CuRh₃Al₄ (Pmmm, No. 47) by DFT (PBEsol) => atomic volume 13.1 A^3/atom
YScIn₆ (P4/mmm, No. 123) by DFT (r2SCAN) => density of states within about 0.2 eV of the Fermi energy 0.516 states/eV per atom
MnIn (Pm3̄m, No. 221) by DFT (PBEsol) (remark: not the ground state) => atomic volume 16.7 A^3/atom
MgMnPd₄Au₂N₂ (I4/mmm, No. 139) by DFT (PBEsol) (remark: not the ground state) => min. optical phonon freq. at Γ (imag. as negative) 62.64 1/cm